DFT results

| Compound | System | Method | Remark | Result |
|---|---|---|---|---|
| isolated slab with 6 metal-atom layers built from bulk ferroelectric Pca21 ZrO2 in the (010) orientation | polar axis c, 2×1 cell, bare, doped with 2 N for O and 1 O vacancy per 54 Å² cell, dopants in the middle layers | r2SCAN on r2SCAN+rVV10 geometries | not checked against measurements; includes a rearrangement of a face | nitrogen incorporation energy with uptake of NH3 and release of H2O 2.635 eV per N; magnitude of the change in the vacuum-level step ΔE_vac due to doping 0.01 eV |
| a free-standing (-111) film of 6 cation layers cut from monoclinic (P21/c) Hf0.5Zr0.5O2 | Hf and Zr in alternate planes, with 2 H2O taken up on each face, doped with 2 N for O and 1 O vacancy per 44 Å² cell, dopants in the outermost cation layer at the face with the higher vacuum level before doping | LDA on r2SCAN+rVV10 geometries | not checked against measurements | nitrogen incorporation energy with uptake of NH3 and release of H2O 1.282 eV per N |